formula; functional; area-specific resistance (ASR) [fΩ m²]
a Σ9(114) grain boundary in Mo with its tight atom taken out; LDA (CP2K, unrelaxed, minimal basis); 0.8151
Cu Σ5(310) grain boundary; r²SCAN (our DFT code, on a learned potential's structure); 0.1546
a Σ9(221) grain boundary in Cu with S for its tight atom; LDA (CP2K, on a learned potential's structure); 0.6357
(20-21)-plane grain boundary in elemental Ru; r²SCAN (CP2K, on a learned potential's structure); 0.4991
(10-12) grain boundary in ruthenium with sulfur replacing the host atom at the more open site; r²SCAN (our DFT code, on a learned potential's structure); 0.7169
Σ5(310) molybdenum grain boundary with sulfur segregated to interstitial site 1 in a 2-fold supercell; LDA (CP2K, on a learned potential's structure); 0.8828